crystal  space group  case  theory  refractive index at 589 nm, if that lies below the direct gap with spin-orbit coupling  birefringence at 589 nm, if that lies below the direct gap with spin-orbit coupling
cubic Au3 Br1 Rb4  No. 229  gap: G0W0, wavelength: 589, thickness: 500  r2SCAN with spin-orbit coupling, by independent particles and with the shift to G0W0's gap, at 589 nm  2.24  0.000